Computed values

| crystal | symmetry | theory | result |
|---|---|---|---|
| ZnTe₂O₅ | Pbcn | DFT-r2SCAN | electron band mass 1.20 m_0 |
| Eu₃ReO₆ | P2₁/c | DFT-r2SCAN | calculated band gap of the insulating spin channel 3.62 eV |
| PbWF5 | C2/c | r2SCAN+U | abs(m_spin) on W (SOC) 1.45 Bohr magnetons |
| Sc₆IrIn₅ | Immm | DFT-r2SCAN | Fermi-level density of states 0.64 per eV per atom |
| CoPTe | Pmn2₁ | DFT-r2SCAN | L* (CIELAB colour) 77; a* 0.00; CIELAB yellow-blue coordinate b* 0.00; C*_ab 0.00 |
| LaAl₃H₁₂ | R3̄m | DFT-r2SCAN | average Bader volume of La 19.5 Å3; average Bader volume of Al 4.9 Å3; average Bader volume of H 11.9 Å3 |
| Pt₂SnBi | Pmmn | DFT-r2SCAN | number of 5d electrons per platinum atom in filled states 9.0; normalized first moment of the occupied Pt 5d projected density of states about E_F -3.57 eV; number of 5s electrons per tin atom in filled states 1.5; normalized first moment of the occupied Sn 5s projected density of states about E_F -7.86 eV; number of 5p electrons per tin atom in filled states 2.5; normalized first moment of the occupied Sn 5p projected density of states about E_F -3.96 eV |
| NbPdPtAl | P4mm | DFT-r2SCAN | Fermi-level density of states 0.56 per eV per atom |